Calculated properties

| formula | case | functional | remark | axial ⁹¹Zr hyperfine coupling b (A∥ = a + 2b) [MHz] |
|---|---|---|---|---|
| monoclinic zirconium dioxide | substitutional Ni on the Zr site, charge +1, spin 1/2, about C1 symmetry, nucleus: Zr with 7 O at 2.04 to 2.42 Å, 2.42 Å from the atom with the most spin | DD-PBE0 on HSE06 geometries | hardly checked against measurements for such a metal; a lower, rearranged state exists; the isotropic part lacks core polarization | 0.25 |